{"formula": "Pd3AgCu2", "sg": "P4/mmm", "xc": "r2SCAN+D3(BJ)", "density of states N(E) averaged over approximately EF ± 0.4 eV [states/eV per atom]": 0.929}
{"formula": "Pd12Ag3Cu", "sg": "P4/mmm", "xc": "DFT-LDA", "density of states N(E) averaged over approximately EF ± 0.4 eV [states/eV per atom]": 1.016}